Simulation summary

formula	system	functional	remark	Δ(V_vac,top − V_vac,bottom) [mV]	out-of-plane 2D switchable polarisation (magnitude of ΔPz/2) [pC/m]
monolayer α-In2Se3 (tetrahedral side up) sliding over monolayer α-In2Se3 (tetrahedral side down) from the AbBcA BaCcB to the AbBcA CbAaC configuration	at +2% biaxial strain, sites lettered from the bottom, anions in capitals	HSE06-D3(BJ) on r2SCAN+rVV10 geometries	not checked against measurements	-21.1	0.094